First-principles data

At the SevenNet-0 (machine-learned potential) level, AgLaSeS [#156] (remark: without LO-TO splitting) shows a highest optical phonon frequency at Γ of 271 cm-1.